## BaMn5Sb4 (barium manganese antimonide) (I-4m2)
r2SCAN+rVV10 results
atomic volume: 26.4 Å3/atom

## TlScSe2 (thallium scandium selenide) (R-3m)
r2SCAN+rVV10 results
atomic volume: 25.7 Å3/atom

## Cs2TlBiF6 (cesium thallium bismuth fluoride) (Fm-3m)
DD-RSH-CAM with spin-orbit coupling results
calculated DD-RSH-CAM minimum direct gap minus fundamental gap: 0.00 eV

## RbRuBrF5 (P21/m)
r2SCAN+rVV10 results
formation enthalpy: -2.12 eV atom⁻¹

## Na2ZrCl6 (sodium zirconium chloride) (Pnnm)
hybrid DFT (HSE06) results
calculated E_g (direct): 4.87 eV

## KSrSb (potassium strontium antimonide) (Pnma)
DFT (PBE) results
calculated density: 3.38 g cm⁻³
atomisation energy per atom: 2.53 eV atom⁻¹

## W3MoB4 (Pmm2)
DFT (r2SCAN) results
K_0: 351 GPa

## Ba-Cu compound BaCu (P63/mmc)
DFT (r2SCAN) results
calculated density: 4.65 g cm⁻³
atomisation energy per atom: 3.01 eV atom⁻¹
N(E_F): 0.53 per eV per atom